Relaxed structures from a DFT study of an O vacancy near the interface of orthorhombic HfO2(100) on amorphous SiO2

They can include metastable forms and reference structures, such as a clean host or a free molecule. Learned potentials proposed many of the starting structures, and made any amorphous part.

A periodic cell (Hf100O347Si74, charge +1, net moment 1 μB), relaxed in HSE06:
521
Lattice="11.312 11.2991 0 -11.2096 11.2991 0 0 0 25.829" pbc="T T T"
O -1.571 7.947 0.025
O -0.102 10.211 0.05
O -1.553 19.262 0.008
O -0.031 21.501 0.045
O 3.06 5.862 0.105
O -6.303 7.634 0.213
O 5.007 7.615 0.234
O -3.995 8.837 0.238
O -4.506 12.354 0.181
O 6.77 12.374 0.158
O 2.934 17.307 0.154
O 0.415 6.759 0.338
O 7.268 8.868 0.256
O 9.332 13.209 0.291
O -1.979 13.275 0.307
O 0.403 18.06 0.316
O -8.791 10.924 0.363
O 2.438 10.893 0.362
O 4.922 15.441 0.419
Hf 2.446 13.134 0.944
Hf -2.177 4.116 0.954
Hf 1.122 4.946 1.007
Hf -8.825 13.117 0.958
Hf -2.128 15.428 0.96
Hf 1.153 16.26 0.958
Hf -7.706 9.277 1.06
Hf 3.556 9.293 1.062
Hf 0.006 8.564 1.21
Hf 0.049 19.857 1.201
Hf -4.45 10.64 1.265
Hf 6.802 10.684 1.267
Hf 4.677 17.166 1.285
Hf 4.626 5.957 1.427
Hf -3.056 7.366 1.392
Hf -0.8 11.924 1.431
Hf 10.468 11.897 1.428
Hf -5.296 14.059 1.416
Hf 5.932 14.089 1.353
Hf -3.004 18.688 1.385
O -2.506 10.739 1.75
O 8.751 10.709 1.755
O 4.267 12.901 1.782
O -6.994 12.973 1.805
O -0.385 3.714 1.863
O -4.699 6.187 1.872
O 1.879 8.431 1.903
O -0.351 15.017 1.855
O -4.615 17.459 1.851
O 1.915 19.739 1.891
O 0.921 1.083 2.447
O 5.295 10.031 2.394
O -5.956 10.082 2.407
O 0.985 12.397 2.444
O -3.561 14.627 2.444
O 7.719 14.62 2.422
O 2.06 14.696 2.428
O 1.997 3.362 2.454
O -2.407 5.593 2.575
O 3.084 5.558 2.612
O 4.178 7.795 2.621
O -7.101 7.888 2.631
O -1.387 7.916 2.559
O -2.341 16.886 2.573
O 3.259 16.872 2.65
O -1.329 19.201 2.553
O -0.273 10.201 2.668
O 6.5 12.305 2.724
O -4.778 12.371 2.725
O -0.222 21.482 2.672
O -3.796 8.679 2.944
O -5.982 15.429 2.888
O 0.775 17.436 2.939
O 0.69 6.155 2.963
O 7.473 8.636 2.973
O -8.254 10.717 3.015
O 3.009 10.683 3.017
O 5.34 15.307 3.023
O -1.502 1.622 3.104
O -1.446 12.936 3.107
Hf 0.233 2.827 3.622
Hf -4.233 5.095 3.642
Hf 2.388 7.309 3.627
Hf -6.636 11.813 3.615
Hf 4.628 11.811 3.598
Hf 0.313 14.145 3.612
Hf -4.15 16.414 3.648
Hf 2.478 18.604 3.609
Hf -2.023 9.665 3.707
Hf 9.235 9.659 3.711
Hf 3.38 4.063 4.009
Hf -1.016 6.287 4.028
Hf -5.627 8.564 3.959
Hf 5.643 8.568 3.969
Hf -10.01 10.834 3.978
Hf 1.252 10.847 3.976
Hf -3.283 13.105 4.037
Hf 7.962 13.106 4.018
Hf 3.471 15.363 4.01
Hf -0.933 17.583 4.016
O -0.966 4.229 4.526
O -5.454 6.51 4.471
O 5.801 6.503 4.451
O 1.233 8.762 4.497
O -3.206 11.062 4.513
O 8.063 11.055 4.525
O -7.708 13.292 4.469
O 3.537 13.271 4.456
O -0.907 15.528 4.52
O 1.303 20.053 4.499
O 0.509 1.28 5.019
O -1.741 8.084 5.047
O -6.217 10.323 5.015
O 5.046 10.323 5.013
O 0.557 12.592 5.015
O -3.953 14.863 5.034
O 7.321 14.857 5.05
O -1.68 19.375 5.045
O 2.737 5.804 5.095
O 2.791 17.109 5.105
O 1.661 3.539 5.21
O -2.835 5.808 5.203
O -7.334 8.057 5.231
O 3.918 8.056 5.218
O -0.595 10.348 5.244
O 1.722 14.84 5.207
O -2.776 17.11 5.19
O -0.539 21.638 5.246
O -5.05 12.596 5.314
O 6.208 12.598 5.307
O 0.171 6.524 5.724
O -4.338 8.798 5.665
O 6.918 8.791 5.665
O -8.795 11.057 5.704
O 2.455 11.053 5.706
O 9.179 13.323 5.745
O -6.547 15.555 5.673
O 4.705 15.555 5.711
O 0.225 17.815 5.722
O -2.086 13.329 5.754
Hf -2.203 4.072 6.286
Hf 4.549 6.323 6.257
Hf 0.061 8.607 6.261
Hf -4.441 10.853 6.274
Hf 6.82 10.86 6.271
Hf -8.922 13.095 6.271
Hf 2.343 13.097 6.265
Hf -2.141 15.377 6.285
Hf 4.601 17.626 6.264
Hf 0.122 19.9 6.258
Hf -3.187 7.401 6.589
Hf -7.63 9.643 6.605
Hf 3.63 9.644 6.601
Hf -0.891 11.932 6.607
Hf 10.364 11.928 6.605
Hf -3.126 18.702 6.587
Hf 1.342 5.117 6.653
Hf -5.387 14.172 6.651
Hf 5.878 14.171 6.654
Hf 1.408 16.415 6.65
O -4.87 6.209 7.105
O 1.907 8.526 7.117
O -4.816 17.505 7.088
O 1.961 19.827 7.126
O -0.372 3.964 7.164
O -2.624 10.793 7.157
O 8.635 10.788 7.159
O -7.105 13.046 7.182
O 4.158 13.037 7.178
O -0.318 15.263 7.16
O 0.824 1.135 7.58
O -1.405 7.933 7.626
O -5.873 10.206 7.635
O 5.389 10.203 7.633
O 0.88 12.435 7.579
O -1.348 19.23 7.625
O 3.137 5.644 7.658
O -3.609 14.729 7.69
O 7.652 14.726 7.701
O 3.193 16.945 7.673
O -2.524 5.667 7.816
O -7.002 7.947 7.833
O 4.259 7.943 7.82
O -0.27 10.179 7.797
O -2.467 16.967 7.806
O -0.218 21.474 7.798
O 1.975 3.38 7.906
O -4.72 12.458 7.944
O 6.543 12.454 7.941
O 2.03 14.681 7.908
O 0.762 6.24 8.335
O -3.768 8.536 8.317
O 7.496 8.529 8.311
O 0.817 17.54 8.334
O -1.527 1.741 8.409
O -8.197 10.783 8.356
O 3.065 10.777 8.354
O -1.472 13.043 8.409
O -5.98 15.25 8.397
O 5.284 15.24 8.412
Hf 0.177 2.871 8.929
Hf -4.346 5.195 8.894
Hf 2.495 7.4 8.852
Hf -2.074 9.7 8.861
Hf 9.188 9.699 8.86
Hf -6.49 11.937 8.937
Hf 4.77 11.938 8.936
Hf 0.234 14.171 8.928
Hf -4.291 16.495 8.884
Hf 2.548 18.698 8.862
Hf -10.044 10.78 9.136
Hf 1.219 10.782 9.136
Hf -1.097 6.394 9.169
Hf -1.039 17.693 9.167
Hf 3.409 4.015 9.331
Hf -5.586 8.668 9.279
Hf 5.676 8.67 9.269
Hf -3.313 13.213 9.328
Hf 7.946 13.214 9.331
Hf 3.462 15.318 9.337
O 1.205 8.731 9.634
O 1.257 20.029 9.639
O -5.588 6.576 9.672
O 5.675 6.576 9.659
O -0.99 4.329 9.811
O -0.934 15.628 9.809
O -3.025 11.215 9.935
O 8.236 11.215 9.934
O -7.696 13.25 9.97
O 3.562 13.249 9.966
O 0.625 1.218 10.087
O 0.675 12.519 10.087
O 2.721 5.81 10.223
O -1.703 8.136 10.211
O -6.122 10.433 10.227
O 5.135 10.43 10.225
O 2.769 17.112 10.236
O -1.648 19.434 10.208
O -0.597 10.339 10.33
O -0.547 21.638 10.33
O -2.885 5.949 10.373
O -3.937 14.998 10.373
O 7.321 14.999 10.385
O -2.832 17.248 10.363
O -7.393 8.166 10.506
O 3.868 8.163 10.491
O 1.596 3.528 10.593
O -5.053 12.748 10.589
O 6.204 12.748 10.588
O 1.648 14.827 10.601
O -4.289 8.92 10.939
O 6.972 8.92 10.929
O -0.001 6.541 10.994
O -6.573 15.589 11.022
O 4.683 15.59 11.032
O 0.051 17.838 10.997
O -2.156 2.198 11.127
O -9.011 10.812 11.093
O 2.253 10.815 11.089
O -2.105 13.496 11.126
Hf 4.442 6.379 11.406
Hf 0.123 8.632 11.413
Hf 4.489 17.68 11.42
Hf 0.175 19.932 11.415
Hf -2.258 4.258 11.473
Hf -9.05 12.845 11.49
Hf 2.211 12.848 11.492
Hf -2.205 15.556 11.467
Hf -4.555 10.924 11.642
Hf 6.706 10.924 11.638
Hf -1.263 11.707 11.653
Hf 9.997 11.707 11.652
Hf 1.228 5.252 11.826
Hf -3.059 7.534 11.822
Hf 1.276 16.55 11.839
Hf -3.006 18.833 11.812
O -4.904 6.339 12.135
Hf -5.321 14.336 12.078
Hf 5.937 14.339 12.086
O -4.85 17.637 12.124
O 1.82 8.206 12.259
Hf -7.926 9.472 12.289
Hf 3.342 9.468 12.271
O 1.867 19.508 12.271
O -0.447 3.978 12.487
O -0.401 15.272 12.498
O 0.28 1.478 12.587
O -2.826 11.044 12.557
O 8.434 11.043 12.555
O 0.333 12.775 12.588
O 3.011 5.782 12.794
O 3.054 17.087 12.807
O -1.392 8.157 12.858
O -0.298 10.283 12.901
O -7.748 12.285 12.925
O 3.516 12.298 12.925
O -2.452 17.086 12.944
O -1.342 19.458 12.855
O -0.247 21.584 12.898
O -2.503 5.785 12.957
O -6.093 10.35 13.047
O 5.166 10.354 13.04
O -6.659 7.716 13.138
O 4.604 7.717 13.12
O -5.134 12.556 13.092
O 6.129 12.558 13.091
O 1.895 3.266 13.227
O 1.937 14.567 13.247
O -3.755 15.089 13.182
O 7.504 15.089 13.192
Si 0.282 2.867 13.389
Si 0.326 14.159 13.401
Si -5.178 7.202 13.548
Si 6.083 7.202 13.535
O -3.99 8.242 13.521
O 7.27 8.243 13.51
O -6.68 14.698 13.546
O 4.58 14.706 13.556
O 0.809 5.828 13.745
Si -6.43 11.803 13.747
Si 4.831 11.805 13.745
O 0.852 17.13 13.756
Si -0.938 9.252 13.992
Si -0.894 20.555 13.988
Si -3.462 5.136 14.117
O 2.726 9.839 14.137
Si -3.411 16.437 14.104
O -8.54 9.84 14.157
Si 2.288 6.099 14.285
Si 2.33 17.404 14.299
Si 3.16 3.489 14.35
Si 3.21 14.794 14.362
O -4.798 5.984 14.59
O -4.747 17.283 14.578
O -0.258 2.681 14.848
O 0.335 8.693 14.794
O 0.374 20.003 14.802
O -0.232 13.949 14.852
O 2.893 4.864 15.141
O 2.566 7.414 15.149
Si 1.907 8.896 15.14
O -2.058 9.594 15.107
O 9.188 9.6 15.092
O 2.94 16.169 15.152
O 2.598 18.718 15.17
Si 1.944 20.204 15.161
O -6.459 11.965 15.373
O 4.807 11.966 15.37
O -8.369 13.626 15.434
O 2.903 13.633 15.449
O -2.519 16.276 15.434
O -2.577 4.971 15.452
O -10.823 11.598 15.959
O 0.437 11.583 15.976
Si -0.224 1.767 16.178
Si -0.195 13.043 16.189
Si -7.13 13.114 16.332
Si 4.147 13.116 16.336
O -1.767 7.339 16.407
O -1.714 18.649 16.398
O -6.19 14.443 16.488
O 5.093 14.44 16.5
Si -2.046 8.928 16.6
O -1.742 12.834 16.606
O 9.538 12.87 16.583
Si -2.013 20.236 16.585
Si -1.871 5.758 16.691
O 1.842 9.499 16.658
Si -1.817 17.066 16.672
O 1.863 20.812 16.679
O -0.475 5.011 17.029
O -0.426 16.31 17.017
Si 0.611 10.433 17.127
Si 0.631 21.757 17.126
O 0.564 2.633 17.289
O 0.589 13.918 17.295
O -3.755 14.375 17.258
O 7.525 14.371 17.29
O -3.465 9.145 17.403
O 7.773 9.146 17.379
O -0.793 9.63 17.372
O -0.778 20.959 17.365
Si -5.211 14.886 17.693
Si 6.065 14.881 17.713
O -7.555 12.694 17.844
O 3.724 12.683 17.845
Si -2.567 13.474 17.834
Si 8.725 13.471 17.836
O -2.612 16.868 18.045
Si -0.202 3.811 18.094
O -2.655 5.564 18.073
Si -0.171 15.108 18.087
O -5.152 16.461 18.084
O 6.121 16.456 18.11
O 0.975 11.228 18.491
O -10.365 11.29 18.483
O -1.552 3.1 18.676
O -3.229 12.294 18.703
O 8.105 12.251 18.676
O -1.53 14.41 18.662
Si 7.076 8.909 18.849
Si -4.188 8.904 18.861
Si -3.907 17.104 18.935
Si -3.949 5.802 18.968
O -5.689 14.072 19.002
O 5.586 14.058 19.015
O -5.803 9.047 19.142
O 7.28 7.37 19.236
O 5.47 9.084 19.152
O 0.684 4.321 19.316
O -3.962 7.371 19.265
Si -6.981 13.158 19.306
Si 4.288 13.151 19.309
O 0.713 15.613 19.311
O 1.273 6.892 19.678
O 1.323 18.182 19.658
O -3.483 9.938 19.885
O 7.827 9.911 19.871
Si 0.346 10.912 19.943
O -1.202 11.241 19.927
Si -2.777 11.381 19.949
Si 8.49 11.373 19.967
Si 0.398 22.225 19.956
O 0.545 9.343 20.145
O 10.067 11.271 20.097
O -6.518 11.847 20.102
O 4.75 11.85 20.121
O 0.596 20.645 20.057
Si 1.184 5.423 20.349
O -3.762 16.349 20.348
Si 1.209 16.719 20.341
O -3.816 5.053 20.385
O -8.181 8.709 20.375
O 3.1 8.705 20.376
O -7.923 13.961 20.373
O 3.327 13.96 20.353
Si 1.599 19.511 20.541
Si 1.573 8.208 20.575
Si -6.575 8.776 20.562
Si 4.704 8.794 20.571
O 2.665 5.105 20.878
O 2.676 16.39 20.895
O -10.159 11.735 21.116
O 1.002 11.774 21.123
O -6.116 15.631 21.226
O 5.119 15.643 21.197
O -6.075 7.428 21.312
O 5.237 7.449 21.305
O -3.14 12.153 21.299
O 7.99 12.156 21.261
Si 3.572 3.904 21.409
Si 3.606 15.194 21.398
Si -4.601 15.912 21.646
O 0.234 16.804 21.637
O 0.233 5.484 21.663
O -6.193 9.912 21.658
O 5.058 9.921 21.684
Si -6.508 11.481 21.68
Si 4.72 11.487 21.7
Si 6.625 15.909 21.664
O 1.159 7.883 22.111
O 1.131 19.216 22.069
O -3.935 14.562 22.206
O 7.274 14.556 22.235
O 3.286 11.731 22.341
O -7.908 11.743 22.387
Si -3.939 12.971 22.396
Si 7.266 12.964 22.413
Si -9.486 11.941 22.549
Si 1.717 11.963 22.538
O -5.432 12.375 22.483
O 5.766 12.383 22.542
O -4.764 5.765 22.8
Si 0.523 6.572 22.833
Si 5.522 7.023 22.839
O -4.65 17.076 22.776
Si 0.509 17.902 22.799
Si -5.797 7.013 22.851
O 3.345 3.684 23.008
O 3.4 14.956 22.996
O 1.415 2.1 23.181
O 1.419 13.43 23.152
O 4.15 6.662 23.591
O -10.004 10.854 23.647
O 1.215 10.877 23.647
O 4.142 17.983 23.622
O -0.835 6.739 23.684
O -5.087 8.212 23.707
O 6.205 8.216 23.721
O -0.847 18.046 23.658
O -3.146 12.745 23.794
O 8.123 12.705 23.768
O 1.668 17.501 23.836
O 1.677 6.146 23.868
Si 2.523 2.851 24.131
Si 2.551 14.14 24.109
Si 2.915 6.869 24.635
Si 2.88 18.239 24.631
O 3.348 13.03 24.946
O -7.812 13.115 24.992
O 2.72 19.765 25.142
O 2.724 8.38 25.179
Si -5.376 8.662 25.208
Si 5.897 8.668 25.221
Si -10.109 11.044 25.229
Si 1.125 11.061 25.229
Si -1.053 17.722 25.244
Si -1.06 6.413 25.267
Si -3.357 13.24 25.28
Si 7.958 13.22 25.259
O 1.858 3.548 25.507
O -0.592 4.782 25.541
O 1.921 14.866 25.481
O -0.574 16.078 25.516
O -6.042 10.083 25.616
O 5.203 10.08 25.611
O 7.469 14.716 25.626
O 0.591 1.209 25.746
O -3.936 14.718 25.671
O -2.63 5.879 25.798
O 0.618 12.524 25.758
O -2.606 17.178 25.791
